DFT results

Calculations on a neutral vacancy on the Fe sublattice (next to 5 Ni and 7 Pt) in Fe₃Pt₄PdNi₄ (Pm, No. 6) (24-atom cell) with HSE06 yield a density of states N(E) averaged over approximately EF ± 0.4 eV of 0.267 states/eV per atom, a spin polarisation in the vicinity of the Fermi level of -17.16 %, a total magnetic moment per cell of 28.89 μ_B and a maximum atom-resolved spin moment of 3.677 μ_B.
Calculations on Pd₄NiCuSn₂ (Pmmm, No. 47) with LDA yield a density of states N(E) averaged over approximately EF ± 0.4 eV of 0.414 states/eV per atom.
Calculations on In substituting for Zn in BaSr2Zn (C2/m) (1 in 8) with HSE06 yield a density of states N(E) averaged over approximately EF ± 0.4 eV of 0.855 states/eV per atom.
Calculations on a neutral vacancy on the Sc sublattice in CaScS₂ (R-3m, No. 166) (28-atom cell) with r2SCAN+D3(BJ)-ATM yield a density of states N(E) averaged over approximately EF ± 0.4 eV of 0.341 states/eV per atom.
Calculations on a neutral Nb-on-Hf antisite in Hf₂NbC₃ (I4/mmm, No. 139) (30-atom cell) with mBEEF yield a density of states N(E) averaged over approximately EF ± 0.4 eV of 0.248 states/eV per atom.
With AM05, we obtain for P replacing C in Mg₂Rh₆C (Fm-3m, No. 225) (1 in 4) a density of states N(E) averaged over approximately EF ± 0.4 eV of 0.817 states/eV per atom.
With HISS, we obtain for I replacing Te in CuGa₂Te₄ (P-42m, No. 111) (1 in 16) a density of states N(E) averaged over approximately EF ± 0.4 eV of 0.362 states/eV per atom.
With OFR2, we obtain for Ti₃Ge (Pm-3n, No. 223) a density of states N(E) averaged over approximately EF ± 0.4 eV of 1.386 states/eV per atom.
Calculations on InGa₆P₂N₂Sb₃ (Cm, No. 8) with r2SCAN yield a density of states N(E) averaged over approximately EF ± 0.4 eV of 0.103 states/eV per atom.
With MGGAC, we obtain for a neutral Pd-on-Ag antisite (8-fold site) in PdAgO₃ (Cmmm, No. 65) (30-atom cell) (remark: doubtful: the average over energy may be far from the value at the Fermi level itself, and can even change the other way) a density of states N(E) averaged over approximately EF ± 0.4 eV of 0.398 states/eV per atom.
With TM, we obtain for a neutral Sr-on-Ga antisite in SrPt₃Ga₂ (P6/mmm, No. 191) (36-atom cell) a density of states N(E) averaged over approximately EF ± 0.4 eV of 0.308 states/eV per atom.
Calculations on Fe₄CoPt₃ (C2/m, No. 12) with PBEsol yield a density of states N(E) averaged over approximately EF ± 0.4 eV of 0.949 states/eV per atom, a spin polarisation in the vicinity of the Fermi level of -30.89 % and a maximum atom-resolved spin moment of 2.793 μ_B.
Calculations on Ta replacing Ti in C11b Ti₂Pd (1 in 18) with PBEsol yield a density of states N(E) averaged over approximately EF ± 0.4 eV of 0.781 states/eV per atom.
With HSE06, we obtain for Ni replacing Ge in A15 Mo₃Ge (25% Ni) a density of states N(E) averaged over approximately EF ± 0.4 eV of 0.426 states/eV per atom.
With optPBE-vdW, we obtain for Rb replacing Ba (site 1 of 2) in 6H-barium ruthenate (P6₃/mmc, No. 194) (1 in 6) a density of states N(E) averaged over approximately EF ± 0.4 eV of 0.710 states/eV per atom.
With r2SCAN+SOC, we obtain for Cd substituting for Si in B20 NiSi (P213) (1 in 16) a density of states N(E) averaged over approximately EF ± 0.4 eV of 0.301 states/eV per atom.
With HSE06, we obtain for L12 Fe₃Pd (Pm-3m, No. 221) a density of states N(E) averaged over approximately EF ± 0.4 eV of 0.575 states/eV per atom, a spin polarisation in the vicinity of the Fermi level of -73.47 % and a maximum atom-resolved spin moment of 3.226 μ_B.
Calculations on Ti15FeIn8N8 (P3m1) with r2SCAN yield a density of states N(E) averaged over approximately EF ± 0.4 eV of 0.501 states/eV per atom, a spin polarisation in the vicinity of the Fermi level of -8.23 % and a maximum atom-resolved spin moment of 2.878 μ_B.
With PBEsol, we obtain for Si replacing Al in L21 TaCo₂Al (1 in 8) a density of states N(E) averaged over approximately EF ± 0.4 eV of 0.587 states/eV per atom, a spin polarisation in the vicinity of the Fermi level of -17.44 %, a total magnetic moment per cell of 15.81 μ_B and a maximum atom-resolved spin moment of 0.998 μ_B.
With r2SCAN+D4+SOC, we obtain for In₂GaSbP₂ (C2/m, No. 12) a density of states N(E) averaged over approximately EF ± 0.4 eV of 0.377 states/eV per atom.
With r2SCAN, we obtain for TiNiSi-type MnCoGe (remark: doubtful: the average over energy may be far from the value at the Fermi level itself, and can even change the other way) a density of states N(E) averaged over approximately EF ± 0.4 eV of 0.314 states/eV per atom.
With r2SCAN, we obtain for Pd replacing Au in Y₅Rh₂Au (Fmmm, No. 69) (1 in 4) a density of states N(E) averaged over approximately EF ± 0.4 eV of 0.812 states/eV per atom.
With BEEF-vdW, we obtain for SrPtSbAs (Amm2) a density of states N(E) averaged over approximately EF ± 0.4 eV of 0.370 states/eV per atom.
With PBEsol, we obtain for Ta₂CrFe₃ (R-3m, No. 166) a density of states N(E) averaged over approximately EF ± 0.4 eV of 1.286 states/eV per atom, a spin polarisation in the vicinity of the Fermi level of -9.09 % and a maximum atom-resolved spin moment of 0.457 μ_B.
Calculations on Sr2AgGeSi2 (Fmmm) with rSCAN yield a density of states N(E) averaged over approximately EF ± 0.4 eV of 0.193 states/eV per atom.
Calculations on a neutral Y vacancy in YAlSi (P31m) (54-atom cell) with HSE06 yield a density of states N(E) averaged over approximately EF ± 0.4 eV of 0.340 states/eV per atom.
Calculations on Ti₃Ta₂Ge₃ (P6₃/mcm, No. 193) with HSE06 yield a density of states N(E) averaged over approximately EF ± 0.4 eV of 0.517 states/eV per atom.
Calculations on a neutral Li interstitial in Sc2AsSb (P63/mmc) (32-atom cell) with HISS yield a density of states N(E) averaged over approximately EF ± 0.4 eV of 0.188 states/eV per atom.
With HSE06, we obtain for W substituting for Nb (16-fold site) in Be3Nb (R-3m) (1 in 12) (remark: doubtful: the average over energy may be far from the value at the Fermi level itself, and can even change the other way) a density of states N(E) averaged over approximately EF ± 0.4 eV of 0.214 states/eV per atom.
Calculations on Mg substituting for Nb in β-Nb2C (P-31m) (1 in 18) with HSE06 yield a density of states N(E) averaged over approximately EF ± 0.4 eV of 0.367 states/eV per atom.
With rev-vdW-DF2, we obtain for CuSnS₃ (P2₁/m, No. 11) a density of states N(E) averaged over approximately EF ± 0.4 eV of 0.328 states/eV per atom.
Calculations on Zn replacing Ga in LaPt₄CuGa₂ (R-3m, No. 166) (1 in 8) with MS-PBEl yield a density of states N(E) averaged over approximately EF ± 0.4 eV of 0.426 states/eV per atom.